DFT results

r²SCAN gives GaBNP in P3m1 (biaxially strained by -1.5% in the (10-10) plane) an E(ε) − E(0) of 7.702 meV per atom and an avg. in-plane stress (+ = tension) of -6.952 GPa.
r²SCAN+D3(BJ)-ATM gives AlLiI4 in I-4 (biaxially strained by -0.5% in the (100) plane) an E(ε) − E(0) of 0.108 meV per atom and an avg. in-plane stress (+ = tension) of -0.089 GPa.